Calculated properties

RPBE//rev-vdW-DF2 predicts that the adsorbate cyclo[CH(SiCl₃)CHCHCHCH] on a CoSi₂(110) slab with Co and Si both in the terminating layer (remark: the same calculation in rev-vdW-DF2 missed its lab check) has an adsorption energy (negative if bound) of 0.01 eV and a formation energy (against HCl(g), SiH4(g), CH4(g) and H2(g)) of 4.52 eV. LDA on r²SCAN+rVV10 geometries predicts that a wurtzite Al₀.₇₅Sc₀.₂₅N(0001) film sandwiched between N-terminated ZrN(111) electrodes under short-circuit conditions (8 cation planes thick, ordered alloy with zigzag chains of the rarer cation, rock-salt ZrN strained to fit the film, single domain) (remark: the same calculation in r2SCAN+rVV10 missed its lab check; an electrode reconstructed; an interface reacted; includes any change in the interface's bonding) has a change in the electron barrier on polarization switching (pointing away from the electrode minus toward it) of 0.50 eV. HSE06 on r²SCAN geometries predicts that an In atom (bonded to 6 O; to 5 O without the defect; 3.01 Å from the defect) at interstitial H (charge +1; as a hydroxyl; nearest metals In at 2.6 Å, Zn at 2.6 Å, In at 2.7 Å, In at 2.9 Å and In at 3.0 Å) in amorphous InZnO_x (In/Zn = 1/1) (remark: such values missed their lab check, which had only other elements; a learned potential made the glass; includes a lasting rearrangement of the glass) has a quadrupole coupling C_Q of ¹¹⁵In of -154 MHz. r²SCAN molecular dynamics gives the recoil ejection of F from the surface of initially bare TiN(100), then modified (N replaced by 3 F: 1.4 per nm²) (kick along the outward normal to the F atom, which has 1 F-Ti bond to the surface and is outermost, 0.71 nm² cell at 0 K) (remark: not checked against measurements) an outward kinetic energy left to the F once it has escaped (estimated after a recoil of 8.847 eV) of 2.62 eV. TASK on r²SCAN geometries predicts that Hf-doped InGaZnO₄ (R3m, 6.25% of Zn sites, 7.7×10²⁰ cm⁻³) (crystal with Ga and Zn in separate layers, periodic array of neutral dopants, at the undoped r2SCAN lattice, no spin-orbit coupling) (remark: the same calculation in HSE06 missed its lab check) has an optical effective mass along c (undoped host with as many electrons in rigid bands) of 0.655 m_e and an optical effective mass perpendicular to c (undoped host with as many electrons in rigid bands) of 0.456 m_e. PBEsol ΔSCF on r²SCAN+rVV10 geometries predicts that a Si atom (in H7NSi3; bonded to 2 H and N, and to Si and Ti of the surface) of reacted trisilylamine (split into H8NSi3 (on Si and Ti) and H (on Si and Ti)) on clean C54-TiSi₂(001) (coverage 0.64 per nm²) (remark: not checked against measurements; the thin slab distorts; the surface is metastable, as it has a lower form; other products may be lower) has a core-level Si 2p3/2 binding-energy shift (relative to Si bonded to 3 H and N in gaseous SiH3(NSi2H6), after adding the adsorbate-free surface's work function) of -2.64 eV. r²SCAN on HSE06 geometries predicts that the Zn–Zn complex (ZnSi–ZnSi) in diamond cubic silicon [Fd3̄m] (charge 0, spin 1, about D3d symmetry, nucleus: Si with 4 Si at 2.36 Å, 3.83 Å from the atom with the most spin, mean of 6 alike) (remark: the ground state is unsure; probably depends on the cell's size) has a net spin on the atom (in its Voronoi cell) of 0.015 electrons. a collision-limit estimate on ωB97M-V//PBE0-D3(BJ) predicts that the gas-phase reaction [GaI]2 → 2 GaI (remark: not checked against measurements) has a log10 of an upper bound on the high-pressure rate constant in s⁻¹ (200 °C) of 8.8, a log10 of an upper bound on the high-pressure rate constant in s⁻¹ (300 °C) of 10.1 and a log10 of an upper bound on the high-pressure rate constant in s⁻¹ (400 °C) of 11.0. HSE06 on r²SCAN geometries gives an O atom (bonded to 2 In and 2 Zn; 3.18 Å from the defect) at interstitial H (charge +1; as a hydroxyl; nearest metals Zn at 2.3 Å, In at 2.6 Å, In at 2.6 Å, Zn at 2.6 Å and In at 3.0 Å) in amorphous mixed oxide of indium, gallium and zinc in the atomic proportions 4:2:3 (remark: such values missed their lab check; a learned potential made the glass; the structure isn't a minimum in HSE06; includes a lasting rearrangement of the glass) a quadrupole coupling C_Q of ¹⁷O of -2.95 MHz. DD-PBE0 on HSE06 geometries predicts that a Zr self-interstitial (Zrᵢ) in monoclinic zirconia [P2₁/c] (charge -1, spin 1/2, about C1 symmetry, nucleus: Zr with 7 O at 2.04 to 2.29 Å, 3.37 Å from the atom with the most spin) has a net spin on the atom (in its Voronoi cell) of 0.011 electrons. rev-vdW-DF2//r²SCAN+rVV10 gives the reaction O-[C3H9Si]* + HfCp2Cl2 → O-Hf(C5H5)2Cl* + [C3H9Si]Cl (HfCp2Cl2 = dichlorobis(cyclopentadienyl)hafnium) at a full inhibitor layer of (dimethylamino)trimethylsilane (bound by SiMe3(NMe2) + H* → SiC3H9* + C2H7N; 2.5 per nm²), less one molecule per cell, on amorphous HfO₂ with 6.7 OH/nm² (1.19 nm² cell) (remark: not checked against measurements; one patch of a glass that a learned potential made) a transition-state energy (relative to the separated reactants) of 1.87 eV, an activation barrier (from the adsorbed state) of 2.82 eV, a reaction energy (from the separated reactants to the adsorbed products) of -0.55 eV and a reaction energy (from the separated reactants to the separated products) of 0.05 eV. HSE06 on r²SCAN geometries gives an O atom (bonded to 3 Zn; 3.13 Å from the defect) at an O vacancy holding one H (charge -1; as H on metal; the missing O was bonded to 1 In, 1 Ga and 2 Zn; nearest metals Zn at 1.6 Å, In at 1.6 Å, Zn at 2.1 Å, Zn at 2.4 Å and Ga at 2.9 Å) in amorphous In-Ga-Zn oxide (In:Ga:Zn = 1:1:4) (remark: such values missed their lab check; a learned potential made the glass; it may ionize in a larger cell; metals trap two of the electrons, and in HSE06 such forms are almost never as stable as charge +1) a quadrupole coupling C_Q of ¹⁷O of 3.40 MHz. ωB97M-V//ωB97X-D3(BJ) gives the dissociation of ZrCl(NH₂) into Zr(NH₂) and Cl in the gas phase (remark: not checked against measurements; a ground state's spin is unsure) a bond dissociation energy at 0 K of 5.13 eV. LAK predicts that Heusler InCu₂Lu (r2SCAN structure) has a ballistic conductance per area (across the (001) plane) of 0.507 ×10¹⁵ S/m², a ballistic conductance per area (across the (110) plane) of 0.519 ×10¹⁵ S/m² and a ballistic conductance per area (across the (111) plane) of 0.555 ×10¹⁵ S/m². r²SCAN+rVV10 gives a C atom (in C5H5; bonded to H and 2 C, and to Rh of the surface; one of 5 alike) of the adsorbed product of the step RuCp2 → Ru(C5H5)* + C5H5* on bare Rh(111) (coverage 1.01 per nm²) (remark: the product may have lower forms) a bond length C-H of 1.08 Å, a shortest bond length C-C of 1.43 Å, a longest bond length C-C of 1.47 Å, a bond length C-Rh (to the surface) of 2.17 Å and a height above the adsorbate-free surface's top heavy atom of 2.2 Å. RPBE gives interstitial O at the asymmetric 40.5° grain boundary (5 -14 3)/(-5 -13 6) (Σ23) in bcc Mo (site ranked 54 of 86 from the most stable by a learned potential, 0.66 solute atoms per nm²) (remark: not checked against measurements) a segregation energy from its most stable site in bulk Mo (negative if bound) of -1.15 eV.